DFT results

[r2SCAN] Ge vacancy near the interface between SiO2 and relaxed Si0.25Ge0.75(001), z = 2.1 Å into Si0.25Ge0.75, with z = 0 at interface 2, site surrounded by 2 Ge and 2 Si nearest neighbours (remark: one site in one model; the carrier is trapped on other atoms nearby; not converged with the cell's size; the same calculation in HSE06 missed its lab check): thermodynamic charge transition level ε(-1/-2) referenced to the Si0.25Ge0.75 valence band maximum = 0.34 eV